a near-interface O vacancy with 2 N substituting for 2 adjacent O in model 2 of a-SiO$_{2}$ on a-InGaZnO$_{4}$ (distance from interface 1 into the amorphous InGaZnO$_{4}$: 6.6 Å) was studied in TASK (remark: one site in one model; the defect moves or rebonds away from this site; includes a wider rearrangement of the stack; an unsure charge correction; the same calculation in HSE06 missed its lab check), where its E$_{t}$ − E$_{v}$ (+4/+3), a-InGaZnO$_{4}$ equals 1.15 eV and its E$_{t}$ − E$_{v}$ (+4/+2), a-InGaZnO$_{4}$ equals 1.13 eV.